Computed values

When GdI5Na2 [C2/m] is calculated with r2SCAN+rVV10, the net magnetization is 0.00 μB/atom.

When Cl2CrK [I4/mcm] is calculated with r2SCAN+U, the mean atomic volume is 24.2 Å³ per atom.